First-principles data

isolated Ta adatom on free-standing 1H-phase monolayer MoS₂ with one S vacancy in the top surface, strained biaxially by +6% (tensile) by rev-vdW-DF2 on r2SCAN+rVV10 geometries (remark: not checked against measurements) → barrier to pass through the sheet from where it lands (from above) 1.28 eV, barrier to pass through the sheet from where it lands (from below) 1.28 eV
α-cristobalite SiO₂(101) slab bearing 4.9 single silanols (≡Si-OH) per square nanometer of surface, band of the bend of OH bonded to Si (mixed with the motion of the slab's own bonds; Si-O stretch of OH bonded to Si; the lower in wavenumber of 2 such; 2 modes per cell) at the reacting site before the step O-HfCl3* + O → O-HfOCl2* + Cl (earlier: HfCl4 binds at O-H and loses Cl as HCl), supercell cross-section 1.6 nm² by rev-vdW-DF2 (remark: not checked against measurements; less sure, as it couples to atoms that were held) → infrared intensity (per cell, field normal to the surface) 61 km/mol
cleavage of the Si–H bond in the Si(OSiH₃)(SiH₃)₂–H cluster model of native silicon oxide by HF₂⁻ in aqueous solution, with 3 extra explicit water molecules and 1 M etchant, via an associative route by ωB97M-V/SMD//B3LYP-D4 (remark: this method missed its lab check) → Gibbs energy barrier at 25 °C (largest rise from the reactants or any minimum reached first) 63.6 kJ/mol, log10 of the Eyring rate per bond in s⁻¹ (25 °C, 1 mol/L of etchant) 1.7, log10 of the second-order Eyring rate constant per bond in L mol⁻¹ s⁻¹ (25 °C, dilute limit) 1.7
rutile-type TiO₂ with 2 In and 1 W substituted on the Ti sublattice per 16-formula-unit cell, most stable configuration found, cell and ions fully relaxed, P1 symmetry, ideal rutile axes (a ≤ b) by DFT (LDA) (remark: not checked against measurements; the rutile cell can't hold a distortion that may lower it; undoped rutile TiO2 comes out much too soft; includes local shifts around the defects) → mean polar displacement of Ti along a 0.026 Å, mean polar displacement of Ti along b 0.023 Å, mean polar displacement of Ti along c 0.017 Å, ionic polarization from formal charges 7.4 μC/cm²
amorphous oxide of In and Ga in the atomic ratio 1:5, Ga atom (bonded to 4 O; 2.31 Å from the defect) at interstitial H (charge -1; as a hydroxyl; nearest metals Ga at 2.3 Å, Ga at 2.5 Å, Ga at 2.6 Å, Ga at 2.7 Å and Ga at 2.7 Å) by DFT-r2SCAN (remark: not checked against measurements; a learned potential made the glass; metals trap two of the electrons, and in HSE06 such forms are almost never as stable as charge +1; includes a lasting rearrangement of the glass; without the cell's charged background, about 0.2 eV higher per unit of positive charge; with the core hole its sign may differ) → initial-state Ga 1s binding-energy shift (relative to its element's mean in the defect-free film) -0.45 eV, initial-state Ga 1s binding-energy shift (relative to the same atom without the defect) -0.43 eV
zinc-blende Ge₀.₅Si₀.₅ [F4̄3m, no. 216], Rh-on-Si substitution (Rh_Si), ordered supercell, q = 0, 1 unpaired e⁻, 1×10²⁰ defects/cm³, 300 K, RTA solution of the BTE by r2SCAN + T-matrix and Boltzmann transport (remark: this method missed its lab check; leaves out scattering by the defect's spin or reorientation; rough, as its electronic state depends on the k-points; the real, disordered material conducts heat much less well) → phonon frequency (below which 50% of the heat is carried) 2.9 THz, phonon mean free path (below which 50% of the heat is carried) 76 nm
amorphous oxide of In and Ga in the atomic ratio 1:1, In atom (bonded to 5 O; 2.78 Å from the defect) at interstitial H (charge +1; as a hydroxyl; nearest metals Ga at 2.4 Å, Ga at 2.7 Å, In at 2.8 Å, In at 2.8 Å and In at 2.8 Å) by DFT-r2SCAN (remark: not checked against measurements; a learned potential made the glass; without the cell's charged background, about 0.2 eV higher per unit of positive charge; with the core hole its sign may differ) → initial-state In 1s binding-energy shift (relative to its element's mean in the defect-free film) 0.03 eV, initial-state In 1s binding-energy shift (relative to the same atom without the defect) 0.25 eV
α-Al₂O₃, Si at an interstitial site (Siᵢ), [defect] = 1×10²⁰ cm⁻³, q = +2, ignoring scattering from mobile carriers by r2SCAN + T-matrix and Boltzmann transport (remark: this method missed its lab check on dopants that give free carriers; the defect's scattering is probably a little low) → lattice thermal conductivity at 300 K (perpendicular to c) 25.2 W/(m K), lattice thermal conductivity at 300 K (along c) 26.2 W/(m K)
bare (111)-oriented rhodium surface, ordered monolayer of the amine C4H11N (R-NH2 → RNH2*, R = butyl), molecular coverage 4.6 nm⁻², 2 per periodic cell by r2SCAN+rVV10 on rev-vdW-DF2 geometries (remark: not checked against measurements) → reaction energy per molecule (from the uncoated surface and the gas, negative if favourable) -1.39 eV, work function of the uncoated surface 5.25 eV
monoclinic HfO₂ [P2₁/c, no. 14], Ta–Y defect pair (Ta_Hf–Y_Hf), lowest-energy configuration for each charge state by HSEsol (remark: the supercell may bias an open shell's anisotropy; not checked against measurements) → lowest principal value of the elastic dipole (positive if it expands the crystal) (charge -1, Fermi level at the valence band top) 4.9 eV, middle principal value of the elastic dipole (positive if it expands the crystal) (charge -1, Fermi level at the valence band top) 5.8 eV, highest principal value of the elastic dipole (positive if it expands the crystal) (charge -1, Fermi level at the valence band top) 10.6 eV
Ta [Im-3m], free-standing 2.04 nm diameter [100] nanowire, 60 atoms per repeat by DFT-r2SCAN → share of the bulk's bonds lost in the ideal cut (bonds of up to 3.44 Å) 14 %, share of undercoordinated atoms in the ideal cut 47 %
layer-doped Pca21 HfO₂ (La cation fraction 12.5%, adjacent cation planes parallel to the ab plane filled in succession, charge compensated by vacancies on 3.12% of the O sublattice), Hf₂₈La₄O₆₂ supercell, cell shape and volume relaxed to zero stress by r2SCAN+rVV10 (remark: the polar phase is strongly distorted) → mean static permittivity (at fixed strain) 22.8, static permittivity along the long axis a (at fixed strain) 22.1, static permittivity along b (at fixed strain) 23.1, static permittivity along the polar axis c (at fixed strain) 23.3
bare Ir(111), band of the Ti-N stretch of N bonded to two C and Ti (one mode per cell) at the reacting site after the step Ti(NMe2)4 → Ti(NMe2)3* + NMe2*, 1.0 nm² cell by DFT-PBEsol (remark: not checked against measurements; the product may have lower forms) → infrared intensity (per cell, field normal to the surface) 12 km/mol
amorphous oxide of In and Zn in the atomic ratio 2:1, In atom (bonded to 6 O; 2.78 Å from the defect) at an O vacancy (charge +2; the missing O was bonded to 4 In; nearest metals In at 2.3 Å, In at 2.4 Å, In at 2.5 Å, In at 2.8 Å and Zn at 3.4 Å) by LAK on r2SCAN geometries (remark: such values missed their lab check, which had only other elements; a learned potential made the glass) → quadrupole coupling C_Q of ¹¹⁵In -179 MHz
cuprite Cu₂O, Na–H defect pair (Na_Cu–Hᵢ), defect charge of +1 by DFT-r2SCAN (remark: such values missed their lab check, which had only other elements) → initial-state Cu 2p binding-energy shift from the perfect crystal (one atom 4.9 Å from the defect's centre, the higher in value of 2 sorts there) 0.73 eV, initial-state Cu 2p binding-energy shift from the perfect crystal (one atom 5.0 Å from the defect's centre) 0.54 eV, initial-state Cu 2p binding-energy shift from the perfect crystal (one atom 6.1 Å from the defect's centre) 0.75 eV
a 5-atom Pt cluster on bare RuO2(110), unreacted with the surface by RPBE (remark: the same calculation in r2SCAN+rVV10 missed its lab check; the slab's magnetism may be an artefact) → energy of the heaped or upright form less the flat-lying form -0.64 eV
the transition state of the gas-phase abstraction RuCl2(CO)3 + CH3 → RuCl(CO)3 + CH3Cl, doublet path by ωB97X-V → magnitude of the imaginary frequency 683 cm-1, Ru-C distance (additional bond between the two reactants) 2.51 Å, Ru-C Mayer bond order (additional bond between the two reactants) 0.37, total Hirshfeld charge on the first reactant's atoms -0.13 e, net spin population on the first reactant's atoms 0.79
the gas-phase dissociative electron attachment e⁻ + SeH(NHtBu) → SeH + NHtBu⁻ by CCSD(T)//ωB97X-D3(BJ) (remark: not checked against measurements) → thermochemical threshold energy at 0 K 1.44 eV
gaseous Ge(OH)(dmap), name: (1-dimethylamino-2-propoxo)(hydroxo)germanium by G0W0@ωB97X-D3(BJ)//ωB97X-D3(BJ) (remark: not checked against measurements) → binding energy of occupied level 17 (counted from the highest, with levels of like energy grouped) 20.7 eV, binding energy of occupied level 18 (counted from the highest, with levels of like energy grouped) 22.8 eV, binding energy of occupied level 19 (counted from the highest, with levels of like energy grouped) 23.7 eV, binding energy of occupied level 20 (counted from the highest, with levels of like energy grouped) 24.3 eV, binding energy of occupied level 21 (counted from the highest, with levels of like energy grouped) 29.1 eV, binding energy of occupied level 22 (counted from the highest, with levels of like energy grouped) 29.3 eV
reaction Rh(Cp)* → Rh(cyclo[CCHCHCHCH])* + H* on Al/Rh-terminated RhAl(110) precovered with 2.0 Al(CH3) per nm², cell cross-section 1.01 nm^2 by rev-vdW-DF2 (remark: this method puts whole depositions too far uphill; an adsorbed state may be short-lived) → reaction energy (each species adsorbed separately) 0.53 eV
Hf–N bond scission by HCl(aq) in the HfF₃-NH₂ cluster model of an oxidized Hf nitride surface, 1 M pre-complexed etchant, +3 explicit H2O, new metal-ligand bond forms first by ωB97M-V/SMD//B3LYP-D4 (remark: this method missed its lab check; the metal has fewer neighbors than in many solids, so may react far more easily than its film; the metal may hold too few waters; ωB97M-V's barriers on metals are below measured ones) → Gibbs energy barrier at 25 °C (largest rise from the reactants or any minimum reached first) 41.2 kJ/mol, log10 of the Eyring rate per bond in s⁻¹ (25 °C, 1 mol/L of preassociated etchant) 5.6
excess Ir atom in non-crystalline TiO₂, defect charge +3, ensemble average over cells by DFT-r2SCAN (remark: not checked against measurements; a learned potential made the glass) → barrier to migrate 10 Å from its lowest site 3.27 eV
wurtzite AlN [P6₃mc, no. 186], Zr–Zr defect pair (Zr_Al–Zr_Al), lowest-energy configuration for each charge state by DFT-HSE06 (remark: the spin is unsure; not checked against measurements) → relaxation volume (charge 0) 17.8 Å³, slope of the formation energy with tensile biaxial strain in the (001) plane (charge 0) -546 meV/%, slope of the formation energy with tensile strain under uniaxial stress along [100] (charge 0, minimum over orientations) -197 meV/%, slope of the formation energy with tensile strain under uniaxial stress along [100] (charge 0, maximum over orientations) -192 meV/%
scandium substituting for a single nickel atom 4.4 Å beneath the nickel-terminated (100) surface of delta-Ni₂Si, b < a < c setting by r2SCAN+rVV10 on rescaled rev-vdW-DF2 geometries (remark: the same calculation in rev-vdW-DF2 missed its lab check on pure metals; the clean slab may be magnetic) → substitution energy (Sc taken from solid Sc, Ni returned to ferromagnetic solid Ni) 0.43 eV